DFT results

r2SCAN on HSE06 geometries predicts that a defect pair of Mg on the B site and C on the B site in h-boron nitride (P6₃/mmc) (at the measured lattice, charge -1, spin 1/2, about C1 symmetry, nucleus: B with 3 N at 1.44 to 1.46 Å, 2.48 Å from the atom with the most spin) (remark: this charge is never the stable one) has a quadrupole coupling eQVzz/h of ¹¹B of 3.38 MHz and a net spin on the atom (in its Voronoi cell) of 0.045 electrons. r2SCAN on HSE06 geometries gives Ca on Al's site in wurtzite AlN (P63mc) (charge 0, spin 1/2, about Cs symmetry, nucleus: Al with 4 N at 1.88 to 1.90 Å, 3.28 Å from the atom with the most spin, mean of 2 alike) (remark: the isotropic part lacks core polarization) an isotropic ²⁷Al hyperfine coupling a of 0.01 MHz and an axial ²⁷Al hyperfine coupling b (A∥ = a + 2b) of 0.47 MHz.